Calculated properties

Crystal; Space group; Method; Remark; Result
monoclinic Ge1 O6 Pt2; C2/m, No. 12; ωB97X; -; calculated smallest direct gap 8.840 eV
orthorhombic In1 La6 Pb3; Pmm2, No. 25; GGA-PBEsol; without LO-TO splitting; top optical phonon 134 cm-1